Computed values

Q: What does PBEsol give for Al substituting for Ga (AlGa) in HfZr2Ga2 (P4/mbm) (1 in every 12 substituted)?
A: The density of states within about 0.4 eV of the Fermi energy is 1.021 states/eV per atom.

Task: estimate the BEEF-vdW result for Mg substituting for Sc (MgSc) (next to 4 Ag, 3 Ga and 1 Zn) in Sc4Ag2ZnGa (R-3m) (1 in every 16 substituted).
Answer: density of states within about 0.4 eV of the Fermi energy 0.896 states/eV per atom

Task: estimate the r2SCAN result for ScZrCoGe2 (C2/m).
Answer: density of states within about 0.4 eV of the Fermi energy 0.557 states/eV per atom

Task: estimate the HSE06 result for a neutral Sb-on-Cu antisite defect (SbCu) in EuCuSb (P63/mmc) (supercell of 24 atoms) (remark: doubtful).
Answer: density of states within about 0.4 eV of the Fermi energy 0.152 states/eV per atom

Q: What does HSE06 give for a neutral Al vacancy (next to 3 Cu and 3 Pt) in Pt2NiCuAl6 (P3m1) (30-atom cell)?
A: The density of states within about 0.4 eV of the Fermi energy is 0.193 states/eV per atom.

Task: estimate the r2SCAN+SOC result for Sr substituting for Ag (SrAg) in L1₂-ordered Pt3Ag (1 in every 8 substituted).
Answer: density of states within about 0.4 eV of the Fermi energy 0.873 states/eV per atom

Task: estimate the HSE06 result for Mo substituting for W in CrWN2 (Cm) (1 in 8).
Answer: density of states within about 0.4 eV of the Fermi energy 0.202 states/eV per atom, spin polarization near E_F 9.12 %, total magnetization of the cell 0.182 Bohr magnetons and maximum local spin moment 2.952 Bohr magnetons

Task: estimate the r2SCAN result for a neutral Ni vacancy in Zr4NiSn (P4/mcc) (24-atom cell).
Answer: density of states within about 0.4 eV of the Fermi energy 1.099 states/eV per atom